Computed values

AlPu3 (space group No. 221) / r2SCAN meta-GGA / shear modulus 39.6 GPa / Young's modulus of elasticity 97.4 GPa / Poisson coefficient 0.23 / calculated density 12.6 g/cm^3 / B 60.0 GPa / universal anisotropy index (5G_V/G_R + K_V/K_R − 6) 0.21; vs lab value: AlPu3 (phase not stated): density = 13.459 g/cm³ (X-ray density)
AuAs3Te4 (space group I4/mmm) / r2SCAN+rVV10 / bulk elastic modulus 74 GPa
BiHf2InNi2 (space group No. 122) / r2SCAN meta-GGA / convex hull distance ΔE_hull 0.0 meV/atom / cohesive energy 4.92 eV atom⁻¹ / calculated density 11.45 g/cm^3 / DFT+SOC formation energy -0.449 eV atom⁻¹
Ga4CO4 (space group Cmc21) / r2SCAN meta-GGA / shear modulus 59.4 GPa / Young's modulus of elasticity 153 GPa / Poisson coefficient 0.29 / calculated density 4.82 g/cm^3 / B 118 GPa / universal anisotropy index (5G_V/G_R + K_V/K_R − 6) 0.41
RaB2H6 (space group R3m) / r2SCAN+rVV10 / electron effective mass m* 0.94 m_0
Pd2RhSn2 (space group No. 36) / r2SCAN meta-GGA / N(E_F) 0.42 per eV per atom
CsZnInAs2 (space group C2/m) / r2SCAN+rVV10 / energy offset between the first and second valence bands 0.13 eV
K2Co(SeO4)2·6H2O (space group No. 14) / r2SCAN+U / valence band edge splitting ΔE_v between spin channels 0.28 eV / CBM offset between the two spin channels 0.02 eV